* orthorhombic Ca$_{3}$SnF$_{2}$ (Cmcm, orthorhombic): r2SCAN lattice constant a 8.976 Å, lattice constant b 11.61 Å, lattice constant c 5.263 Å
* monoclinic Sr$_{2}$LaTaO$_{6}$ (P2$_{1}$/c, monoclinic), La-site Ca (Ca$_\text{La}$), 1 in 4: r2SCAN lattice constant a 5.871 Å, lattice constant b 6.050 Å, lattice constant c 10.21 Å, mean distance from the doped site to its 6 nearest neighbours 2.351 Å, change in volume per atom -1.200 %
* MoO3-II (P21/m), Ge substituting for Mo, 1 in 8: r2SCAN+rVV10 lattice constant a 3.858 Å, lattice constant b 3.683 Å, lattice constant c 7.073 Å, mean distance from the doped site to its 4 nearest neighbours 1.866 Å, change in volume per atom -0.893 %
* hexagonal Ni$_{2}$PTe$_{2}$ (P6$_{3}$/mmc, hexagonal), Ni-site Al (Al$_\text{Ni}$), 1 in 12: r2SCAN+D3(BJ) lattice constant a 3.631 Å, lattice constant c 17.14 Å, mean distance from the doped site to its 7 nearest neighbours 2.588 Å, change in volume per atom 1.343 %